First-principles data

hybrid DFT (HSE06) gives a missing indium atom near the interface of In0.5Ga0.5As coherently grown on InP(001) (8.1 Å into the In0.5Ga0.5As from interface 1, site bonded to 4 As) (remark: one site in one model; a metastable level; this method missed its lab check) a Fermi level position above the In0.5Ga0.5As VBM where the stable charge state changes between -1 and -2 of 0.35 eV, a (-1/-2) charge transition level below the CBM of In0.5Ga0.5As of 0.17 eV, a Fermi level position above the InP VBM where the stable charge state changes between -1 and -2 of 0.81 eV and a (-1/-2) charge transition level below the CBM of InP of 0.51 eV.
hybrid DFT (HSE06) predicts that C_Ga near the Al2O3/In0.5Ga0.5As(001) heterointerface on the cation-terminated face (2.9 Å beneath interface 1 in In0.5Ga0.5As, upper cation-terminated (001) In0.5Ga0.5As–Al2O3 interface) (remark: one site in one model; one charge is only metastable; includes a wider rearrangement of the stack; the defect moves or rebonds away from this site; this method missed its lab check) has a Fermi level position above the In0.5Ga0.5As VBM where the stable charge state changes between +2 and +1 of -0.27 eV, a Fermi level position above the In0.5Ga0.5As VBM where the stable charge state changes between +1 and 0 of 0.91 eV, a Fermi level position above the In0.5Ga0.5As VBM where the stable charge state changes between +1 and -1 of 0.90 eV and a Fermi level position above the In0.5Ga0.5As VBM where the stable charge state changes between 0 and -1 of 0.89 eV.